DFT results

With r²SCAN, we obtain for GdNb2B6 (P6/mmm) a maximum on-site magnetic moment of 6.98 Bohr magnetons, a μ0M of 0.00 T, a magnitude of the spin polarisation P at the Fermi energy of 0.0 % and an energy by which FM order is favored over the best competing order of -2 meV per magnetic atom. Calculations on Eu2CaH6 (P-62m, no. 189) with r²SCAN+rVV10 yield a maximum on-site magnetic moment of 6.59 Bohr magnetons, a μ0M of 1.45 T and an energy by which FM order is favored over the best competing order of 8 meV per magnetic atom.